| Crystal | Space group | Theory | Remark | net magnetic moment μ [μ_B/atom] |
|---|---|---|---|---|
| CrRuCl6 | C2 | r2SCAN+U+rVV10 | - | 0.00 |
| tetragonal Co2KSe2 | I4/mmm | r2SCAN+rVV10 | the magnetic order is undecided | 0.00 |
| tetragonal SrAg2SiS4 | I-42m | PBE | - | 0.00 |
| Zr6RuSi2 | I4/m | r2SCAN | - | 0.00 |